compound; space group; theory; remark; energy relative to the composition-weighted average of Sc2BiO2 and In2BiO2 in their I4/mmm forms [meV/atom]
ScInBiO2; I4mm; SevenNet-0 (machine-learned potential); doubtful: the cell and its end members may not have kept one structure; -58.16